DFT results

formula & symmetry & system & theory & remark & directionally averaged hole effective mass (harmonic mean) [m_0] \\
\hline
C5H13N3O3 & P-1, no. 2 & -2% biaxial strain in the (001) plane & HSE06+D3(BJ) & doubtful & 6.536 \\